Calculated properties

Within r2SCAN, vacancy-assisted diffusion of substitutional Y on La sites in hexagonal lanthanum oxide (No. 164) (path: the lowest for long-range travel within one plane, charge -3) (remark: a rival form or path lies close; an unconfirmed saddle; not checked against measurements) is found to have a migration barrier at a hydrostatic volumetric strain of -1.5% of 1.999 eV, a migration barrier at a hydrostatic volumetric strain of +1.5% of 1.838 eV, a migration energy at +2% biaxial strain in the (001) plane of 1.936 eV, a lowest migration barrier over all orientations with uniaxial stress along [100] giving -1% strain of 1.869 eV and a lowest migration barrier over all orientations with uniaxial stress along [100] giving +1% strain of 1.914 eV.
Fe_{i} migration in beta-gallium oxide (path: the lowest for long-range travel along one line, charge +2) was studied in r2SCAN (remark: a rival form or path lies close; the supercell may bias an open shell's anisotropy; not checked against measurements), where its migration barrier at a hydrostatic volumetric strain of -1.5% equals 0.219 eV, its migration barrier at a hydrostatic volumetric strain of +1.5% equals 0.344 eV, its migration energy at -2% biaxial strain in the (001) plane equals 0.321 eV, its migration energy at +2% biaxial strain in the (001) plane equals 0.270 eV, its diffusion barrier under uniaxial [100] loading, strain -1% equals 0.350 eV and its diffusion barrier under uniaxial [100] loading, strain +1% equals 0.214 eV.
Within PBEsol, Ag vacancy hopping in fcc silver (path: a nearest-neighbour hop) (remark: this method missed its lab check) is found to have a migration barrier at a hydrostatic volumetric strain of -1.5% of 0.751 eV, a migration barrier at a hydrostatic volumetric strain of +1.5% of 0.689 eV, a migration energy at -2% biaxial strain in the (111) plane for the most favorable orientation of 0.757 eV, a migration energy at +2% biaxial strain in the (111) plane for the most favorable orientation of 0.645 eV, a lowest migration barrier over all orientations with uniaxial stress along [100] giving -1% strain of 0.695 eV and a lowest migration barrier over all orientations with uniaxial stress along [100] giving +1% strain of 0.664 eV.
Within r2SCAN, vacancy-assisted diffusion of substitutional C on O sites in anatase titanium dioxide (path: the lowest for long-range travel along one line, charge 0) (remark: a rival form or path lies close; not checked against measurements) is found to have a migration barrier at a hydrostatic volumetric strain of -1.5% of 2.053 eV, a migration barrier at a hydrostatic volumetric strain of +1.5% of 2.009 eV, a migration energy at -2% biaxial strain in the (001) plane of 2.011 eV, a migration energy at +2% biaxial strain in the (001) plane of 1.851 eV, a lowest migration barrier over all orientations with uniaxial stress along [100] giving -1% strain of 2.019 eV and a lowest migration barrier over all orientations with uniaxial stress along [100] giving +1% strain of 1.995 eV.
Pt migration by the interstitial mechanism in 4H-SiC (P63mc) (path: the lowest for long-range travel within one plane, charge +2) was studied in r2SCAN (remark: a rival form or path lies close; not checked against measurements), where its migration barrier at a hydrostatic volumetric strain of -1.5% equals 1.996 eV, its migration barrier at a hydrostatic volumetric strain of +1.5% equals 2.003 eV, its migration energy at -2% biaxial strain in the (001) plane equals 1.800 eV, its migration energy at +2% biaxial strain in the (001) plane equals 2.114 eV, its lowest migration barrier over all orientations with uniaxial stress along [100] giving -1% strain equals 1.971 eV and its lowest migration barrier over all orientations with uniaxial stress along [100] giving +1% strain equals 2.028 eV.
Sn_{i} migration in hafnium oxide (No. 29) (path: the lowest for long-range travel along one line, charge 0) was studied in r2SCAN (remark: a rival form or path lies close; not checked against measurements), where its migration barrier at a hydrostatic volumetric strain of -1.5% equals 1.471 eV, its migration barrier at a hydrostatic volumetric strain of +1.5% equals 1.542 eV, its migration energy at -2% biaxial strain in the (001) plane equals 1.432 eV, its migration energy at +2% biaxial strain in the (001) plane equals 1.502 eV, its diffusion barrier under uniaxial [100] loading, strain -1% equals 1.526 eV and its diffusion barrier under uniaxial [100] loading, strain +1% equals 1.507 eV.
P migration by the interstitial mechanism in cubic BAs (F-43m) (path: the lowest for long-range travel, charge -1) was studied in r2SCAN (remark: a rival form or path lies close; not checked against measurements), where its migration barrier at a hydrostatic volumetric strain of -1.5% equals 1.600 eV, its migration barrier at a hydrostatic volumetric strain of +1.5% equals 1.560 eV, its migration energy at -2% biaxial strain in the (001) plane for the most favorable orientation equals 2.030 eV, its migration energy at +2% biaxial strain in the (001) plane for the most favorable orientation equals 1.740 eV, its lowest migration barrier over all orientations with uniaxial stress along [110] giving -1% strain equals 1.580 eV and its lowest migration barrier over all orientations with uniaxial stress along [110] giving +1% strain equals 1.491 eV.
Within r2SCAN, vacancy-assisted diffusion of substitutional Cu on Zn sites in wurtzite zinc oxide (No. 186) (path: the lowest for long-range travel within one plane, charge -2) (remark: a rival form or path lies close; the supercell may bias an open shell's anisotropy; not checked against measurements) is found to have a migration barrier at a hydrostatic volumetric strain of -1.5% of 1.012 eV, a migration barrier at a hydrostatic volumetric strain of +1.5% of 1.174 eV, a migration energy at -2% biaxial strain in the (001) plane of 0.937 eV, a migration energy at +2% biaxial strain in the (001) plane of 1.279 eV, a lowest migration barrier over all orientations with uniaxial stress along [100] giving -1% strain of 1.008 eV and a lowest migration barrier over all orientations with uniaxial stress along [100] giving +1% strain of 1.079 eV.